Compound & System & Method & Principal ¹³C hyperfine value (smallest in size) [MHz] & Principal ¹³C hyperfine value (middle in size) [MHz] & Principal ¹³C hyperfine value (largest in size) [MHz] & Core-polarization part of the isotropic ¹³C hyperfine coupling [MHz] \\
\hline
4H-silicon carbide & complex of a Mg-on-Si substitution and a F interstitial defect (Mg_Si–F_i), 4H polytype, charge +1, spin 1, on the quasi-cubic site of Si, about Cs symmetry, nucleus: C with 4 Si at 1.88 to 1.90 Å, 2.82 Å from the atom with the most spin, mean of 2 alike & DFT-HSE06 & 3.21 & 3.29 & 13.5 & -3.64 \\